Formula; Symmetry; Functional; Remark; Formation energy [eV/atom]
Ge5PbSn6; P3m1; MS0; doubtful: it includes the strain energy of another functional's geometry; 0.1
Co2NiPd intermetallic; P2_1/m; PET-OMat-S (machine-learned potential); -; 0.1
MnNi3Co; I4mm; HSE06; doubtful: it includes the strain energy of another functional's geometry; -0.1
magnesium indium tin phosphide (MgInSnP); P4mm; SevenNet-l3i5 (machine-learned potential); -; -0.1
cobalt silicide (Co2Si3); P-4c2; GGA-PBEsol; -; -0.4
silver copper sulfide (AgCu3S2); R-3m; LDA; doubtful: it includes the strain energy of another functional's geometry; 0.0
Zr4FeAl2O; P-3m1; r²SCAN; -; -0.7
AgAlSe2; Ibam; LDA; doubtful: it includes the strain energy of another functional's geometry; -0.5
C18H12N2Se2; P-1; r2SCAN+D3(BJ); doubtful: it relaxed to a cell whose proportions differ from the given one's by over 8%; 0.0
Cl5Hf2O; I4/mmm; GGA-PBEsol; -; -2.0
Cl4H2Si2; P2_1/c; LDA; -; -1.0
Mn4Fe3Ni; P-4m2; GGA-PBEsol; doubtful; -0.1
HfTiCl6; Fm-3m; GGA-PBEsol; -; -1.6
lutetium indium sulfide (LuInS3); Cmc2_1; BLYP+D3(BJ); doubtful: it includes the strain energy of another functional's geometry; -1.6
Rh5Zn4Al intermetallic; P4/mmm; optB88-vdW; doubtful: it includes the strain energy of another functional's geometry; -0.5
lead mercury sulfide (PbHgS2); I-42d; SCAN; doubtful: it includes the strain energy of another functional's geometry; -0.3
titanium tin platinum phosphide (TiSnPt10P2); I4/mmm; HSE06; doubtful: it includes the strain energy of another functional's geometry; -0.7
C4H10S; P1; LDA; doubtful: it includes the strain energy of another functional's geometry; -0.3
CMo3N3Nb; P3m1; HSE06; doubtful: it includes the strain energy of another functional's geometry; -0.5
hafnium cobalt sulfide (Hf6CoS2); P-62m; GGA-PBEsol; -; -0.8
Mn7Ni intermetallic; Pmmm; GGA-PBEsol; doubtful; 0.0
tin silicide (Sn5Si3); P-4m2; HSE06; doubtful: it includes the strain energy of another functional's geometry; 0.2
MnNi5Ag6 intermetallic; Immm; r²SCAN; -; 0.3
RbBrF; I4/mmm; r²SCAN; -; -2.0